Simulation summary

- orthorhombic Hf2TiTaSi4 (Pmmm, no. 47), under an applied pressure of 12 GPa: PBEsol density of states within about 0.2 eV of the Fermi level 0.482 states/eV per atom